Computed values

Pd20Te7 in R-3, No. 148; DFT-r2SCAN; root-mean-square displacement of Pd along one axis at 0 K: 0.044 Å; root-mean-square displacement of Te along one axis at 0 K: 0.037 Å